Computed values

Within r2SCAN+rVV10, the BaCa2Ru2O7(111) surface in P4_2/mnm is found to have an E_surf of 1.29 J/m2.

Within r2SCAN+rVV10, the (103) surface of Sr2MgHgP2F2 in P-4m2 is found to have an E_surf of 0.88 J/m2.

the BaCa2Te3(01-13) surface in P-3m1 was studied in r2SCAN+rVV10, where its E_surf equals 0.51 J/m2.

Within DFT (r2SCAN), the IrCu17P9(211) surface in I-4m2 is found to have an E_surf of 0.98 J/m2.

Within DFT (r2SCAN), the CdSiN2(110) surface in Pna2_1 is found to have an E_surf of 1.75 J/m2.

the Co13Ni3(111) surface in Amm2 was studied in DFT (r2SCAN), where its E_surf equals 2.53 J/m2.

Within DFT (r2SCAN), the NiSn(110) surface in C2/m (non-spin-polarized) is found to have an E_surf of 1.13 J/m2.

the Ti3N2S(10-11) surface in P6_3/mmc was studied in DFT (r2SCAN), where its E_surf equals 1.51 J/m2.

Within r2SCAN+rVV10, the (113) surface of Mo2Se3S4 in C2 (remark: may be polar) is found to have an E_surf of 0.58 J/m2.

Within DFT (r2SCAN), the AlB2-type LuB2(11-21) surface is found to have an E_surf of 2.51 J/m2.

Within DFT (r2SCAN), the La7Ti8Sb8AsO48(01-1) surface in P1 is found to have an E_surf of 0.99 J/m2.

the Ti6TaSnO(100) surface in Pmn2_1 was studied in DFT (r2SCAN), where its E_surf equals 2.00 J/m2.

Within r2SCAN+rVV10, the Ac2MgHfTe6(011) surface in P2_1/c is found to have an E_surf of 0.57 J/m2.

Within DFT (r2SCAN), the NaInS2(10-17) surface in R-3m is found to have an E_surf of 0.43 J/m2.

Within DFT (r2SCAN), the HfW4C5(10-10) surface in P6_3/mmc is found to have an E_surf of 3.30 J/m2.

The (123) surface of Ag2Mg7SnTe10 in P2 was studied in r2SCAN+rVV10 (remark: may be polar), where its E_surf equals 0.46 J/m2.